Within B3LYP-D4/C-PCM, the second transition state in the aqueous oxidation of the Ge-Ge bond of Ge(OH)2F-GeH3 (a cluster model of germanium) by peracetic acid (3 further explicit waters, etchant at 1 mol/L, multistep oxidation; at this point: Ge-O forms) is found to have a r(Ge–Ge_leaving) of 2.439 Å, an imag. freq. (abs. value) of 66 1/cm, a Ge···O distance for the bond being formed of 2.648 Å and an attack angle relative to the bond to the leaving group of 167 deg.

Within B3LYP-D4/C-PCM, the first intermediate in the aqueous cleavage of the Ge-Ge bond of Ge(GeH3)(OH)2-GeH3 (a cluster model of germanium) by F⁻ (1 further explicit water, etchant at 1 mol/L, associative path; at this point: adduct) is found to have a r(Ge–Ge_leaving) of 2.445 Å, a new Ge–F bond length of 2.052 Å and an entering group–reaction centre–leaving group bond angle of 86 deg.